Calculated properties

r2SCAN+rVV10 predicts that Te substituting for Nb in tetragonal YNbO4 [I41/a] (25% Te) (remark: doubtful: the cells may differ in a second way, such as a distortion that only some of them made, so their differences needn't come from the stated change) has a maximum site-projected spin moment of 0.191 μ_B.
HSE06 predicts that Na substituting for Mn in D019 Mn3Ga [P63/mmc] (1 in 18) (remark: not the ground state) has a substitution energy of 0.66 eV.
HSE06 gives the (10-10) Sc3PdAl3Si2 surface [P-62m, No. 189] (17.1 Å film) an electron work function of 3.27 eV.
r2SCAN gives Al3B2P5 [Imm2] a compression modulus of 108 GPa.